NH₃(a) → NH₂(a) + H(a) on Ru(101̄5) precovered with 0.6 p-cymene/nm², 1.69 nm² cell, cymene: p-cymene / harmonic transition-state theory on rev-vdW-DF2 (remark: this method missed its lab check on clean surfaces' barriers; the barrier may be too high, as the path starts above the reactants' lowest state; the search may have missed a lower arrangement of the layer) / base-10 logarithm of the forward reaction rate constant in s⁻¹ at 200 °C: 5.1 / base-10 logarithm of the forward reaction rate constant in s⁻¹ at 300 °C: 6.4 / base-10 logarithm of the forward reaction rate constant in s⁻¹ at 400 °C: 7.3 / log10 of the backward rate constant in site⁻¹ s⁻¹ at 300 °C and unit coverages: -0.9
reaction SiH3Cl* → SiH2Cl* + H* on Si-terminated PtSi(011) (axes b < a < c) precovered with 3.8 CH2CHCH2 per nm², 1.58 nm² of surface per periodic cell / harmonic transition-state theory on RPBE//rev-vdW-DF2 (remark: the reactant is unbound in this method, so this means little) / base-10 logarithm of the forward reaction rate constant in s⁻¹ at 200 °C: 3.9 / base-10 logarithm of the forward reaction rate constant in s⁻¹ at 300 °C: 5.2 / base-10 logarithm of the forward reaction rate constant in s⁻¹ at 400 °C: 6.1
the reaction Cu(hfac)(cod)* + O* → Cu(cod)* + CF3C(O)2CHC(CF3)O* on Cu(111), cod: 1,5-cyclooctadiene, hfac: hexafluoroacetylacetonate / harmonic transition-state theory on RPBE//rev-vdW-DF2 (remark: the saddle is only one stage's, and another may be higher; a lower minimum lies just before the saddle; DFT didn't follow the whole path) / common logarithm of the rate constant of the forward reaction in s⁻¹ per site, at 200 °C and unit coverages: 5.6 / common logarithm of the rate constant of the forward reaction in s⁻¹ per site, at 300 °C and unit coverages: 6.8 / common logarithm of the rate constant of the forward reaction in s⁻¹ per site, at 400 °C and unit coverages: 7.6
reaction SiH₂I₂* → SiHI₂* + H* on Ni-terminated δ-Ni₂Si(100) (axes b < a < c) precovered with 2.9 PF₃ per nm², 1.05 nm² of surface per periodic cell / harmonic transition-state theory on r2SCAN+rVV10//rev-vdW-DF2 (remark: the same calculation in rev-vdW-DF2 missed its lab check on clean surfaces' barriers; the layer rearranges into a higher form than its reference, and a lower one may exist; a pose with a barely broken bond is lower; an adsorbate has partly split; an adsorbed state may be short-lived; it may split as it lands) / base-10 logarithm of the forward reaction rate constant in s⁻¹ at 200 °C: 13.0 / base-10 logarithm of the forward reaction rate constant in s⁻¹ at 300 °C: 13.1 / base-10 logarithm of the forward reaction rate constant in s⁻¹ at 400 °C: 13.1
elementary step CH₃OH* → CH₃* + OH* over Mo(321) at a PhEt precoverage of 1.2 per nm², 1.67 nm² cell, PhEt: ethylbenzene / harmonic transition-state theory on optB88-vdW//rev-vdW-DF2 (remark: the same calculation in rev-vdW-DF2 missed its lab check on clean surfaces' barriers) / base-10 logarithm of the forward reaction rate constant in s⁻¹ at 200 °C: 5.5 / base-10 logarithm of the forward reaction rate constant in s⁻¹ at 300 °C: 6.8 / base-10 logarithm of the forward reaction rate constant in s⁻¹ at 400 °C: 7.7 / log10 of the backward rate constant in site⁻¹ s⁻¹ at 300 °C and unit coverages: -14.9
reaction Ti(N(CH3)2)2Cl2* → Ti(N(CH3)2)Cl2* + N(CH3)2* on Al-terminated Al3Ti(110) precovered with 2.9 N(CH3)2 per nm², 1.4 nm² of surface per periodic cell / harmonic transition-state theory on rev-vdW-DF2 (remark: this method missed its lab check on clean surfaces' barriers; the layer rearranges into a higher form than its reference, and a lower one may exist; may be too fast, as any rise to the separated fragments isn't counted) / base-10 logarithm of the forward reaction rate constant in s⁻¹ at 200 °C: -0.1 / base-10 logarithm of the forward reaction rate constant in s⁻¹ at 300 °C: 2.0 / base-10 logarithm of the forward reaction rate constant in s⁻¹ at 400 °C: 3.4 / log10 of the reactive sticking probability at 300 °C, assuming no blocking by the layer: -14.4
CH₃CCHC(CH₂)O* → CH₃CCHCCH₂* + O* on Al/Cu-terminated θ-CuAl₂(101) / harmonic transition-state theory on r2SCAN+rVV10//rev-vdW-DF2 (remark: the same calculation in rev-vdW-DF2 missed its lab check on barriers) / base-10 logarithm of the forward reaction rate constant in s⁻¹ at 200 °C: 10.1 / base-10 logarithm of the forward reaction rate constant in s⁻¹ at 300 °C: 10.6 / base-10 logarithm of the forward reaction rate constant in s⁻¹ at 400 °C: 11.0 / log10 of the backward rate constant in site⁻¹ s⁻¹ at 300 °C and unit coverages: 0.0
elementary step Rh(CH₂CHCH₂)₂* + H* → Rh(CH₂CHCH₂)* + CH₃CHCH₂* on Rh(100) / harmonic transition-state theory on optB88-vdW//rev-vdW-DF2 (remark: the same calculation in rev-vdW-DF2 missed its lab check on barriers; the saddle is only one stage's, and another may be higher; DFT didn't follow the whole path) / common logarithm of the rate constant of the forward reaction in s⁻¹ per site, at 200 °C and unit coverages: 3.4 / common logarithm of the rate constant of the forward reaction in s⁻¹ per site, at 300 °C and unit coverages: 5.1 / common logarithm of the rate constant of the forward reaction in s⁻¹ per site, at 400 °C and unit coverages: 6.2 / log10 of the backward rate constant in site⁻¹ s⁻¹ at 300 °C and unit coverages: 7.3
NiI₂* dissociation to NiI* and I* on NiSi(010) with mixed Ni/Si termination (indexed with b < a < c) / harmonic transition-state theory on optB88-vdW//rev-vdW-DF2 (remark: the same calculation in rev-vdW-DF2 missed its lab check on barriers) / base-10 logarithm of the forward reaction rate constant in s⁻¹ at 200 °C: 10.1 / base-10 logarithm of the forward reaction rate constant in s⁻¹ at 300 °C: 10.5 / base-10 logarithm of the forward reaction rate constant in s⁻¹ at 400 °C: 10.8 / log10 of the backward rate constant in site⁻¹ s⁻¹ at 300 °C and unit coverages: 9.3
the reaction CH3N(CH3)CH2CH2NCH2* → CH3N(CH3)CH2CH2N* + CH2* on Co/Si-terminated CoSi2(110) / harmonic transition-state theory on RPBE//rev-vdW-DF2 / base-10 logarithm of the forward reaction rate constant in s⁻¹ at 200 °C: 4.0 / base-10 logarithm of the forward reaction rate constant in s⁻¹ at 300 °C: 5.6 / base-10 logarithm of the forward reaction rate constant in s⁻¹ at 400 °C: 6.7 / log10 of the backward rate constant in site⁻¹ s⁻¹ at 300 °C and unit coverages: -2.6 / log10 of the fraction of gas-phase collisions with the surface that lead to reaction at 300 °C: -6.7
surface decomposition of CH₃N* to CH₂N* + H* on the Al termination of NiAl(100) / harmonic transition-state theory on rev-vdW-DF2 (remark: this method missed its lab check on barriers) / base-10 logarithm of the forward reaction rate constant in s⁻¹ at 200 °C: 10.2 / base-10 logarithm of the forward reaction rate constant in s⁻¹ at 300 °C: 10.7 / base-10 logarithm of the forward reaction rate constant in s⁻¹ at 400 °C: 11.0 / log10 of the backward rate constant in site⁻¹ s⁻¹ at 300 °C and unit coverages: 9.2
step NH₃* + O* → NH₂* + OH* on tetragonal MoSi₂(110) terminated by Mo/Si / harmonic transition-state theory on optB88-vdW//rev-vdW-DF2 (remark: the same calculation in rev-vdW-DF2 missed its lab check on barriers) / common logarithm of the rate constant of the forward reaction in s⁻¹ per site, at 200 °C and unit coverages: 2.1 / common logarithm of the rate constant of the forward reaction in s⁻¹ per site, at 300 °C and unit coverages: 3.7 / common logarithm of the rate constant of the forward reaction in s⁻¹ per site, at 400 °C and unit coverages: 4.9 / log10 of the backward rate constant in site⁻¹ s⁻¹ at 300 °C and unit coverages: 9.1